{"formula": "Si2CGe", "sg": "P3m1", "case": "(11-20) surface, 10.3 Å film", "xc": "DFT-LDA", "work function Φ [eV]": 4.59}